Computed values

We ran r2SCAN+U on PtNiO4 (Cmmm, #65) and found that its shear modulus is 73.3 GPa, its Young's modulus is 194 GPa, its Poisson ratio is 0.32, its density is 8.43 g/cm³, its hydrostatic bulk modulus is 174 GPa and its universal anisotropy index is 4.6.

We ran r²SCAN on Mn2Zn5Ga (Pbam) and found that its shear modulus is 58.5 GPa, its Young's modulus is 145 GPa, its Poisson ratio is 0.24, its density is 7.51 g/cm³, its hydrostatic bulk modulus is 92.4 GPa and its universal anisotropy index is 0.15.

When YZrFe4Si4 (P4/mmm) is calculated with r²SCAN, the shear modulus is 73.7 GPa, the Young's modulus is 188 GPa, the Poisson ratio is 0.28, the density is 5.74 g/cm³, the hydrostatic bulk modulus is 141 GPa and the universal anisotropy index is 1.2.

We ran r²SCAN on Sc2CoNiGa (Imm2) and found that its shear modulus is 46.6 GPa, its Young's modulus is 123 GPa, its Poisson ratio is 0.32, its density is 5.89 g/cm³, its hydrostatic bulk modulus is 114 GPa and its universal anisotropy index is 0.97.

When Al6Ga12In (R-3m, #166) is calculated with r²SCAN, the shear modulus is 19.7 GPa, the Young's modulus is 53.6 GPa, the Poisson ratio is 0.36, the density is 5.25 g/cm³, the hydrostatic bulk modulus is 61.9 GPa and the universal anisotropy index is 0.65.

When C16H16CaO5S (Cmc21) is calculated with r2SCAN+rVV10, the shear modulus is 4.9 GPa, the Young's modulus is 13.1 GPa, the Poisson ratio is 0.33, the density is 1.51 g/cm³, the hydrostatic bulk modulus is 12.1 GPa and the universal anisotropy index is 2.0.

We ran r²SCAN on Sc2Sr3O6 (I4/mmm, #139) and found that its shear modulus is 54.6 GPa, its Young's modulus is 141 GPa, its Poisson ratio is 0.29, its density is 4.51 g/cm³, its hydrostatic bulk modulus is 112 GPa and its universal anisotropy index is 0.65.

When Pt3VLa2Ge4 (P-4m2, #115) is calculated with r²SCAN, the shear modulus is 53.9 GPa, the Young's modulus is 142 GPa, the Poisson ratio is 0.31, the density is 10.2 g/cm³, the hydrostatic bulk modulus is 127 GPa and the universal anisotropy index is 0.25.

We ran r²SCAN on ErNaO2 (R-3m, #166) and found that its shear modulus is 63.2 GPa, its Young's modulus is 155 GPa, its Poisson ratio is 0.23, its density is 6.90 g/cm³, its hydrostatic bulk modulus is 90.8 GPa and its universal anisotropy index is 1.1.

When AgCd2AlSe4 (I-42m) is calculated with r2SCAN+rVV10, the shear modulus is 15.8 GPa, the Young's modulus is 43.3 GPa, the Poisson ratio is 0.37, the density is 5.33 g/cm³, the hydrostatic bulk modulus is 57.3 GPa and the universal anisotropy index is 1.1.

We ran r2SCAN+rVV10 on BiY6As2Se3 (C2/m, #12) and found that its shear modulus is 49.0 GPa, its Young's modulus is 122 GPa, its Poisson ratio is 0.24, its density is 6.20 g/cm³, its hydrostatic bulk modulus is 77.8 GPa and its universal anisotropy index is 0.93.

We ran r²SCAN on SnRh5Ti2 (Pbam, #55) and found that its shear modulus is 107 GPa, its Young's modulus is 276 GPa, its Poisson ratio is 0.29, its density is 10.3 g/cm³, its hydrostatic bulk modulus is 216 GPa and its universal anisotropy index is 0.38.

We ran r²SCAN on GaIrRuTi (F-43m, #216) and found that its shear modulus is 134 GPa, its Young's modulus is 342 GPa, its Poisson ratio is 0.27, its density is 12.2 g/cm³, its hydrostatic bulk modulus is 249 GPa and its universal anisotropy index is 0.01.

We ran r2SCAN+rVV10 on Y5PTe5 (C2/m, #12) and found that its shear modulus is 36.1 GPa, its Young's modulus is 89.5 GPa, its Poisson ratio is 0.24, its density is 5.62 g/cm³, its hydrostatic bulk modulus is 57.0 GPa and its universal anisotropy index is 1.1.

We ran r²SCAN on In3AuAg2Ca3 (P-62m, #189) and found that its shear modulus is 17.0 GPa, its Young's modulus is 46.1 GPa, its Poisson ratio is 0.36, its density is 6.68 g/cm³, its hydrostatic bulk modulus is 52.3 GPa and its universal anisotropy index is 5.6.

When CuTi(PO4)2 (P21/m) is calculated with r²SCAN, the shear modulus is 37.0 GPa, the Young's modulus is 84.5 GPa, the Poisson ratio is 0.14, the density is 3.55 g/cm³, the hydrostatic bulk modulus is 38.4 GPa and the universal anisotropy index is 3.1.

When Mo5W4 (I4/mmm, #139) is calculated with r²SCAN, the shear modulus is 142 GPa, the Young's modulus is 368 GPa, the Poisson ratio is 0.29, the density is 14.2 g/cm³, the hydrostatic bulk modulus is 295 GPa and the universal anisotropy index is 0.11.

We ran r²SCAN on SnTi4SbN2 (P-6m2, #187) and found that its shear modulus is 66.4 GPa, its Young's modulus is 174 GPa, its Poisson ratio is 0.31, its density is 6.57 g/cm³, its hydrostatic bulk modulus is 150 GPa and its universal anisotropy index is 0.58.

We ran r2SCAN+rVV10 on SbAsSe3 (Pnma, #62) and found that its shear modulus is 16.7 GPa, its Young's modulus is 42.7 GPa, its Poisson ratio is 0.28, its density is 5.58 g/cm³, its hydrostatic bulk modulus is 30.0 GPa and its universal anisotropy index is 1.7.

When IrMnSrP2 (I-4m2, #119) is calculated with r²SCAN, the shear modulus is 33.3 GPa, the Young's modulus is 87.1 GPa, the Poisson ratio is 0.31, the density is 7.10 g/cm³, the hydrostatic bulk modulus is 75.7 GPa and the universal anisotropy index is 0.82.

When In2CuBaGe (I4mm, #107) is calculated with r²SCAN, the shear modulus is 33.4 GPa, the Young's modulus is 83.2 GPa, the Poisson ratio is 0.25, the density is 6.85 g/cm³, the hydrostatic bulk modulus is 54.9 GPa and the universal anisotropy index is 0.19.

We ran r²SCAN on Y3Al5 (Cmcm) and found that its shear modulus is 31.5 GPa, its Young's modulus is 82.2 GPa, its Poisson ratio is 0.31, its density is 3.78 g/cm³, its hydrostatic bulk modulus is 70.7 GPa and its universal anisotropy index is 0.60.

We ran r²SCAN on RhZr3Hf3Sb2 (P-62m, #189) and found that its shear modulus is 72.5 GPa, its Young's modulus is 183 GPa, its Poisson ratio is 0.26, its density is 9.96 g/cm³, its hydrostatic bulk modulus is 129 GPa and its universal anisotropy index is 0.14.

When Pd2Pt4Au (C2/m) is calculated with r²SCAN, the shear modulus is 49.5 GPa, the Young's modulus is 138 GPa, the Poisson ratio is 0.40, the density is 18.3 g/cm³, the hydrostatic bulk modulus is 227 GPa and the universal anisotropy index is 0.69.